First-principles data

At the r²SCAN+rVV10 level, an I atom (in H2ISi; bonded to Si; accepting 2 H bonds from O) of reacted SiH2I2 (split into H2ISi (on O) and I (on Ti)) on hydroxylated anatase TiO2 (001) facet with 4.7 singly coordinated OH groups per nm² (adsorption density 0.78 nm⁻²) (remark: the real surface's full reconstruction is left out; other products may be lower) shows an interatomic distance between bonded I and Si atoms of 2.54 Å, a d_min(H···A) for H-bonds accepted from O of 2.63 Å and a z coordinate relative to the highest non-hydrogen atom of the slab without adsorbate of 2.4 Å.